First-principles data

ZrN [Fm-3m], Ar trapped at a vacancy of N
functional: RPBE on rescaled r2SCAN geometries
remark: not checked against measurements; the small cell strains the interstitial, raising its energy
log10 of the vacancies per host atom needed to trap half of the Ar (100 °C): -55.2
log10 of the vacancies per host atom needed to trap half of the Ar (400 °C): -30.5
log10 of the vacancies per host atom needed to trap half of the Ar (800 °C): -19.0